DFT results

amorphous phase of InGaZnO4 (270 K/ps quench), In atom (with a share of the trapped electrons; neighbours O at 2.07, 2.20, 2.33 and 2.39 Å; nearest metal In at 2.76 Å; 3.21 Å from the defect) at interstitial H (charge -1; as a hydroxyl; nearest metals In at 2.5 Å, In at 2.5 Å, In at 2.8 Å, Zn at 2.8 Å and In at 3.0 Å); r²SCAN (remark: such values missed their lab check, which had only other elements; a learned potential made the glass; metals trap two of the electrons, and in HSE06 such forms are almost never as stable as charge +1); quadrupole coupling C_Q of ¹¹⁵In: -273 MHz; field-gradient asymmetry η: 0.51